{"formula": "gaseous Te(SiMe3)2⁺", "case": "doublet, cation of: bis(trimethylsilyl)tellurium", "xc": "ωB97X-D3(BJ)", "distance from central Te to ligand Si [Å]": 2.569, "silicon–tellurium–silicon angle [deg]": 102}